* monoclinic Rb4RuO4 (space group C2/m): r2SCAN (remark: the magnetic order is undecided) magnetization M 0.0 μB per atom
* CuICl (space group P21/c): r²SCAN+rVV10 volume per atom 27 A^3/atom
* RbBF4 (space group I41/amd), start: r²SCAN: GW (G0W0@r²SCAN) theoretical energy band gap 13.1 eV
* tetragonal Mg3Ir3Ga2 (space group P-4m2): r2SCAN volume per atom 15 A^3/atom
* cubic K2NaSb (space group F-43m): HSE06 theoretical direct gap Eg^dir 1.44 eV
* triclinic Na7Bi3O10 (space group P-1): r²SCAN+D3 heat of formation -1.5 eV per atom
* rhombohedral CsRbSn2O3 (space group R-3m): r²SCAN+rVV10 heat of formation -1.6 eV per atom
* triclinic V3Tc2F15 (space group P-1): r²SCAN+U magnetization M 0.1 μB per atom